Computed values

Compound & Case & Functional & Remark & Insertion energy of the intact molecule from the gas phase to a site beside the bond in the empty glass [eV] \\
\hline
non-crystalline InGaZnO$_{4}$ & reaction In-O + NH3 → In-NH2 + H-O of one molecule with one In-O bond, one scissile bond of 2.09 Å picked for a low-energy TS, attacked In centre bearing 5 O, departing O bearing 1 Zn and 2 In at 93° and 132° to the scissile bond & rev-vdW-DF2 on r2SCAN+rVV10 geometries & not checked against measurements; a learned potential made the glass; other bonds change too; the search is unsure in glasses with a metal; includes a lasting rearrangement of the glass & 0.41 \\
non-crystalline CaMgSi$_{2}$O$_{6}$ & reaction Ca-O + H2 → Ca-H + H-O of one molecule with one Ca-O bond, one representative 2.33 Å Ca–O bond, attacked Ca bonded to 8 O, leaving O bonded to 1 Si, 1 Mg and 2 Ca at 84°, 91° and 140° to the bond & r2SCAN+rVV10 & not checked against measurements; a learned potential made the glass; the search is unsure in glasses with a metal & 0.54 \\
borophosphosilicate glass (BPSG) with 3 B and 2 P atoms per 14 Si atoms (Si$_{28}$B$_{6}$P$_{4}$O$_{75}$ cell) & reaction Si-O + H2S → Si-SH + H-O of one molecule with one Si-O bond, at a typical Si–O–Si linkage of 150°, breaking bond 1.61 Å, target Si bonded to 4 O, leaving O to 2 Si & PBE0-D3(BJ) on r2SCAN+rVV10 geometries & not checked against measurements; the glass is a bond-switching model & -0.35 \\
non-crystalline As$_{2}$Se$_{3}$ & reaction As-As + HCl → As-Cl + H-As of one molecule with one As-As bond, typical single bond, r = 2.5 Å, attacked As (2 Se, 1 As), leaving As (2 Se, 1 As, at 89° and 101° to the bond) & r2SCAN+rVV10 & not checked against measurements; a learned potential made the glass & 0.20 \\
SiO$_{2}$ (amorphous, low density) & reaction Si-O + HCl → Si-Cl + H-O of one molecule with one Si-O bond, one site chosen for a low-lying TS, d(Si–O) = 1.62 Å, ∠Si–O–Si = 123°, 4 O on the attacked Si, 2 Si on the leaving O & r2SCAN+rVV10 & not checked against measurements; the glass is a bond-switching model & -0.34 \\
amorphous Si:H at 10 at.% H concentration (cell composition H$_{12}$Si$_{108}$) & reaction Si-H + HCl → Si-Cl + H2 of one molecule with one Si-H bond, one bond of length 1.5 Å picked for a low product, attacked Si linked to 1 H and 3 Si, leaving H linked to 1 Si & PBE0-D3(BJ) on r2SCAN+rVV10 geometries & not checked against measurements; a learned potential made the glass; some cells of the glass have a lower form & 0.07 \\
amorphous GeSe & reaction Ge-Ge + HF → Ge-F + H-Ge of one molecule with one Ge-Ge bond, at one 2.55 Å bond picked as typical, with the attacked Ge bonded to 2 Se and 2 Ge, and the leaving Ge to 3 Se and 1 Ge at angles of 105°, 115° and 132° to the bond & r2SCAN on r2SCAN+rVV10 geometries & not checked against measurements; a learned potential made the glass & 0.40 \\
hydrogenated amorphous carbon (a-C:H) with 36% H (modelled as C96H54) & reaction C=C + HCl → C(Cl)-CH of one molecule with one C=C bond, at one 1.34 Å bond picked for a low transition state, with the attacked C bonded to 3 C, and the double bond's other C to 1 H and 2 C at angles of 119° and 126° to the bond & r2SCAN on r2SCAN+rVV10 geometries & not checked against measurements; the glass is a bond-switching model & 0.06 \\
non-crystalline GeS$_{2}$ & reaction Ge-S + HBr → Ge-Br + H-S of one molecule with one Ge-S bond, at a typical Ge–S–Ge linkage of 82°, breaking bond 2.27 Å, target Ge bonded to 4 S, leaving S to 2 Ge & r2SCAN+rVV10 & not checked against measurements; a learned potential made the glass & -0.34 \\
non-crystalline La$_{2}$Si$_{2}$O$_{7}$ & reaction Si-O + HF → Si-F + H-O of one molecule with one Si-O bond, at one 1.64 Å bond selected for low product energy, attacked Si coordinated by 4 O, leaving O by 1 Si and 2 La, its other bonds at 96° and 108° to the breaking bond & PBE0-D3(BJ) on r2SCAN+rVV10 geometries & not checked against measurements; a learned potential made the glass; other bonds change too; the search is unsure in glasses with a metal & -0.65 \\
SiOCN (amorphous, 11 at% H, model formula Si$_{40}$O$_{40}$N$_{18}$C$_{10}$H$_{14}$) & reaction Si-N + CH3OH → Si-OCH3 + H-N of one molecule with one Si-N bond, one site chosen for a low-lying product: 1.75 Å bond, attacked Si with 2 O and 2 N neighbors, leaving N with 3 Si neighbors, angles to the bond 125° and 126° & r2SCAN on r2SCAN+rVV10 geometries & not checked against measurements; the glass is a bond-switching model & -0.44 \\
phosphosilicate glass (P/Si molar ratio 0.125, simulated as Si$_{32}$P$_{4}$O$_{74}$) & reaction Si-O + CH3OH → Si-OCH3 + H-O of one molecule with one Si-O bond, one site selected for low TS energy, d(Si–O) = 1.63 Å, ∠Si–O–P = 155°, attacked Si with 4 O neighbors, leaving O with 1 P and 1 Si & r2SCAN on r2SCAN+rVV10 geometries & not checked against measurements; the glass is a bond-switching model & -0.15 \\
non-crystalline TiSi$_{2}$O$_{6}$ & reaction Si-O + NH3 → Si-NH2 + H-O of one molecule with one Si-O bond, at one typical 1.6 Å bond of the attacked SiO4 unit, leaving O shared by 1 Si and 2 Ti, its other bonds at 100° and 151° to this one & r2SCAN+rVV10 & not checked against measurements; a learned potential made the glass; other bonds change too; the search is unsure in glasses with a metal; includes a lasting rearrangement of the glass & -0.42 \\
amorphous SiO$_{2}$ containing one OH for every six silicon atoms (simulated as Si$_{36}$O$_{75}$H$_{6}$) & reaction Si-OH + H2S → Si-SH + H2O of one molecule with one Si-OH bond, at a representative 1.61 Å Si–O bond, with the attacked Si coordinated by 4 O, and the leaving O by 1 H and 1 Si at 117° to that bond & rev-vdW-DF2 on r2SCAN+rVV10 geometries & not checked against measurements; the glass is a bond-switching model & -0.16 \\
organosilicate glass (SiCOH) with one methyl group to three Si (modelled as Si30C10O55H30) & reaction Si-CH3 + CH3OH → Si-OCH3 + CH4 of one molecule with one Si-CH3 bond, at one 1.83 Å bond picked for a low product, with the attacked Si bonded to 3 O and 1 C, and the leaving C to 3 H and 1 Si at angles of 110°, 111° and 112° to the bond & rev-vdW-DF2 on r2SCAN+rVV10 geometries & not checked against measurements; the glass is a bond-switching model & -0.37 \\
amorphous ZnSnO3 & reaction Zn-O + H2 → Zn-H + H-O of one molecule with one Zn-O bond, at one 2.07 Å bond picked for a low transition state, with the attacked Zn bonded to 4 O, and the leaving O to 3 Zn and 1 Sn at angles of 97°, 111° and 125° to the bond & rev-vdW-DF2 on r2SCAN+rVV10 geometries & not checked against measurements; a learned potential made the glass; other bonds change too; the search is unsure in glasses with a metal; includes a lasting rearrangement of the glass & 0.58 \\
amorphous GeSe2 & reaction Ge-Se + HBr → Ge-Br + H-Se of one molecule with one Ge-Se bond, at one 2.5 Å bond picked for a low transition state, with the attacked Ge bonded to 3 Se, and the leaving Se to 2 Ge at an angle of 93° to the bond & rev-vdW-DF2 on r2SCAN+rVV10 geometries & not checked against measurements; a learned potential made the glass & -0.48 \\
amorphous Y2O3 & reaction Y-O + NH3 → Y-NH2 + H-O of one molecule with one Y-O bond, at one 2.19 Å bond picked for a low transition state, with the attacked Y bonded to 6 O, and the leaving O to 3 Y at angles of 113° and 124° to the bond & r2SCAN on r2SCAN+rVV10 geometries & not checked against measurements; a learned potential made the glass; other bonds change too; the search is unsure in glasses with a metal; includes a lasting rearrangement of the glass & -0.08 \\
non-crystalline WO$_{3}$ & reaction W-O + H2 → W-H + H-O of one molecule with one W-O bond, at one 1.7 Å bond picked for a low product, with the attacked W bonded to 4 O, and the leaving O to 1 W & r2SCAN on r2SCAN+rVV10 geometries & not checked against measurements; a learned potential made the glass; its cells are open ones, with large voids; the search is unsure in glasses with a metal & -0.04 \\
hydrogenated amorphous silicon carbide (SiC:H) with 42% H (modelled as Si40C44H60) & reaction Si-C + H2S → Si-SH + H-C of one molecule with one Si-C bond, at one 1.88 Å bond picked as typical, with the attacked Si bonded to 4 C, and the leaving C to 2 H and 2 Si at angles of 107°, 108° and 111° to the bond & r2SCAN on r2SCAN+rVV10 geometries & not checked against measurements; the glass is a bond-switching model & 0.11 \\
hydrogenated amorphous silicon carbonitride (SiCN:H) with 21% H (modelled as Si46N32C26H28) & reaction Si-C + HCl → Si-Cl + H-C of one molecule with one Si-C bond, at one 1.96 Å bond picked for a low transition state and as typical, with the attacked Si bonded to 2 N and 2 C, and the leaving C to 1 H and 3 Si at angles of 106°, 114° and 120° to the bond & r2SCAN on r2SCAN+rVV10 geometries & not checked against measurements; the glass is a bond-switching model; this glass's gap and easiest reactions may be those of defects & -0.27 \\
non-crystalline Hf$_{2}$Si$_{2}$O$_{5}$N$_{2}$ & reaction Hf-O + NH3 → Hf-NH2 + H-O of one molecule with one Hf-O bond, one scissile bond of 2.24 Å picked for a low-energy TS, attacked Hf centre bearing 6 O, departing O bearing 1 Si and 2 Hf at 98° and 142° to the scissile bond & r2SCAN+rVV10 & not checked against measurements; a learned potential made the glass; other bonds change too; the search is unsure in glasses with a metal; includes a lasting rearrangement of the glass & -0.66 \\
amorphous Al3O3N & reaction Al-N + H2 → Al-H + H-N of one molecule with one Al-N bond, at one 2.04 Å bond picked for a low transition state, with the attacked Al bonded to 1 O and 3 N, and the leaving N to 4 Al at angles of 107°, 110° and 112° to the bond & PBE0-D3(BJ) on r2SCAN+rVV10 geometries & not checked against measurements; a learned potential made the glass; the search is unsure in glasses with a metal & 0.55 \\
amorphous LaAlO3 & reaction Al-O + H2 → Al-H + H-O of one molecule with one Al-O bond, at one 1.76 Å bond picked as typical, with the attacked Al bonded to 4 O, and the leaving O to 2 Al and 1 La at angles of 113° and 125° to the bond & PBE0-D3(BJ) on r2SCAN+rVV10 geometries & not checked against measurements; a learned potential made the glass; other bonds change too; the search is unsure in glasses with a metal & 0.91 \\
organosilica glass (SiCOH) with equimolar CH3 and Si (model composition Si$_{22}$C$_{22}$O$_{33}$H$_{66}$) & reaction Si-CH3 + H2S → Si-SH + CH4 of one molecule with one Si-CH3 bond, a single 1.85 Å bond, picked for its low product energy, between the attacked Si (bound to 2 O, 2 C) and the leaving C (bound to 3 H, 1 Si, angles to the bond 111°, 111°, 112°) & r2SCAN on r2SCAN+rVV10 geometries & not checked against measurements; the glass is a bond-switching model & 0.05 \\
amorphous SiO_x network with stoichiometry x = 1.75 (represented by Si$_{40}$O$_{70}$) & reaction Si-O + HCl → Si-Cl + H-O of one molecule with one Si-O bond, attack on Si bonded to 3 O and 1 Si, at one 1.65 Å bond chosen for a low-energy TS, the leaving O linking 2 Si at 146° & r2SCAN+rVV10 & not checked against measurements; the glass is a bond-switching model & -0.49 \\
non-crystalline GeO$_{2}$ & reaction Ge-O + CH3OH → Ge-OCH3 + H-O of one molecule with one Ge-O bond, at a typical Ge–O–Ge linkage of 126°, breaking bond 1.74 Å, target Ge bonded to 4 O, leaving O to 2 Ge & r2SCAN on r2SCAN+rVV10 geometries & not checked against measurements; a learned potential made the glass; other bonds change too & -0.21 \\
silicon-rich amorphous SiN:H network in which H makes up 13% of the atoms (Si$_{52}$N$_{56}$H$_{16}$ cell) & reaction Si-Si + HCl → Si-Cl + H-Si of one molecule with one Si-Si bond, one 2.43 Å target bond screened for a low TS, attacked Si coordinated by 3 N and 1 Si, leaving Si coordinated by 1 H, 2 N and 1 Si at 106°, 110° and 117° to the bond & r2SCAN on r2SCAN+rVV10 geometries & not checked against measurements; the glass is a bond-switching model & -0.12 \\
amorphous SnO2 & reaction Sn-O + H2O → Sn-OH + H-O of one molecule with one Sn-O bond, at one 2.05 Å bond picked for a low transition state, with the attacked Sn bonded to 5 O, and the leaving O to 3 Sn at angles of 106° and 126° to the bond & PBE0-D3(BJ) on r2SCAN+rVV10 geometries & not checked against measurements; a learned potential made the glass; other bonds change too; the search is unsure in glasses with a metal & -0.83 \\
non-crystalline HfSiO$_{4}$ & reaction Si-O + H2S → Si-SH + H-O of one molecule with one Si-O bond, at one typical 1.66 Å bond of the attacked SiO4 unit, leaving O shared by 1 Si and 2 Hf, its other bonds at 100° and 101° to this one & rev-vdW-DF2 on r2SCAN+rVV10 geometries & not checked against measurements; a learned potential made the glass; the search is unsure in glasses with a metal & 0.14 \\
borosilicate glass with a 4:15 molar ratio of boron to silicon (model composition Si$_{30}$B$_{8}$O$_{72}$) & reaction B-O + HCl → B-Cl + H-O of one molecule with one B-O bond, at one 1.36 Å bond between the attacked B (bonded to 3 O) and the leaving O (bonded to 1 B and 1 Si, bond angle 138°), selected for its low transition state & r2SCAN+rVV10 & not checked against measurements; the glass is a bond-switching model & -0.43 \\